Calculated properties

Pd5Mg (Cmmm) by r2SCAN meta-GGA => density 10.23 g/cm³, mean distance to the nearest neighbour 2.758 Å, lattice constant a 3.864 Å, lattice constant b 11.87 Å, lattice constant c 3.938 Å, mean distance from the Mg site to its 12 nearest neighbours 2.769 Å
AgInGeTe4 (I-4) by DFT (PBEsol) => density 5.833 g/cm³, mean distance to the nearest neighbour 2.659 Å, lattice constant a 6.299 Å, lattice constant c 11.56 Å, mean distance from Te to its 3 nearest neighbours 2.720 Å
Y2NiP (Amm2) by r2SCAN meta-GGA => density 5.466 g/cm³, mean distance to the nearest neighbour 2.676 Å, lattice constant a 3.978 Å, lattice constant b 3.912 Å, lattice constant c 10.44 Å, mean distance from the Y site to its 13 nearest neighbours 3.229 Å
Cu2AlInSe4 (I-4) by r2SCAN meta-GGA => density 5.265 g/cm³, mean distance to the nearest neighbour 2.440 Å, lattice constant a 5.697 Å, lattice constant c 11.36 Å, mean distance from the In site to its 4 nearest neighbours 2.607 Å